Compound	Case	Theory	Remark	Result
pristine MgO(100)	C atom (in a molecule with no bond to the surface; bonded to 3 H and C; one of 2 alike) of intact adsorbed Ru(EtCp)2, adsorption density 0.71 nm⁻²	r2SCAN ΔSCF on r2SCAN+rVV10 geometries	not checked against measurements	core-level C 1s binding-energy shift (relative to C bonded to 3 H and C in gaseous Ru(EtCp)2) -0.77 eV; initial-state part of the C 1s shift (relative to C bonded to 3 H and C in gaseous Ru(EtCp)2) 0.16 eV; final-state (screening) part of the C 1s shift (relative to C bonded to 3 H and C in gaseous Ru(EtCp)2) -0.93 eV
amorphous 1:4:1 indium-gallium-zinc oxide	O atom (bonded to 2 Ga and 1 Zn; 3.94 Å from the defect) at an O vacancy (charge +2; the missing O was bonded to 2 Ga and 1 Zn; nearest metals Ga at 2.2 Å, Zn at 2.5 Å, Ga at 2.9 Å, Ga at 3.0 Å and Ga at 3.2 Å)	LAK on r2SCAN geometries	such values missed their lab check; a learned potential made the glass; includes a lasting rearrangement of the glass	C_Q(¹⁷O) 4.01 MHz